First-principles data

SnO2 (P42/mnm) at a substitutional F doping level of 8.6×10²⁰/cm³ (1.56% of O positions), periodic dopants in the neutral charge state, lattice vectors of the r2SCAN-relaxed undoped host, spin-orbit effects omitted | LAK on r2SCAN geometries (remark: the same calculation in HSE06 missed its lab check) | electron optical mass parallel to c for the rigid-band host at equal carrier concentration 0.335 m0 | optical mass tensor component normal to c for undoped host bands rigidly filled to the same electron density 0.409 m0
Co2(CO)8 adsorbed on α-cristobalite SiO2(101) with 4.9 single silanols per nm², coverage 0.61 per nm², intact | RPBE-D3//r2SCAN+rVV10 (remark: the same calculation in r2SCAN+rVV10 missed its lab check) | ΔE_ads (negative means binding) -0.53 eV